Simulation summary

PET-OMat-S (machine-learned potential) gives TiGe (space group Cmmm, orthorhombic) a frequency of the lowest Γ-point optical mode (negative values denote imaginary frequencies) of 87.66 cm^-1. r2SCAN gives CoLa2MgO6 (space group R-3, rhombohedral) (-0.8% [0001] uniaxial strain) a net magnetic moment μ of 0.1 μB per atom.